Cu5Ni5Sr2 in Pmmm, #47; r²SCAN; formation energy 0.00 eV per atom
CdO8PbSe2 in R-3, #148; r²SCAN; formation energy -0.98 eV per atom
ZnSnF6 in P-31c; r²SCAN; formation energy -2.68 eV per atom
Ir2MgSn in P4/mmm, #123; r²SCAN; formation energy -0.28 eV per atom
CeO7Pa2 in R-3m, #166; r²SCAN; formation energy -3.81 eV per atom
Ag3Au4Pt in I4/mmm, #139; r²SCAN; formation energy -0.05 eV per atom
CoIrPtTi in Pmmm, #47; r²SCAN; formation energy -0.70 eV per atom
YIr4In in F-43m; r²SCAN; formation energy -0.44 eV per atom